First-principles data

## adsorbate-free W(110) against non-crystalline Si3N4 with 4.3 NH2 and 4.3 NH per square nanometre, initial uptake of HfCl4 after the inhibitor C6H6 (100 Pa; a full layer wherever it stays), partial pressure of the precursor: 10 Pa
transition-state theory on optB88-vdW//r2SCAN+rVV10 (no better than guessing on published processes) results
remark: r2SCAN+rVV10 missed its lab check on sticking probabilities; first steps on ideal surfaces, not a film's selectivity; one patch of a glass that a learned potential made; the limits are for a further step that takes 1 s or no time; the slab has a lower form; this approach missed its lab check on selectivity; uptake on Si3N4 may be too high; uptake on W(110) is rough
lower limit of log10 of the uptake rate on W(110) over that on Si3N4 (150 °C): -13.7
lower limit of log10 of the uptake rate on W(110) over that on Si3N4 (250 °C): -14.5
lower limit of log10 of the uptake rate on W(110) over that on Si3N4 (350 °C): -15.0
upper limit of log10 of the uptake rate on W(110) over that on Si3N4 (150 °C): -1.4
upper limit of log10 of the uptake rate on W(110) over that on Si3N4 (250 °C): -2.1
upper limit of log10 of the uptake rate on W(110) over that on Si3N4 (350 °C): -2.5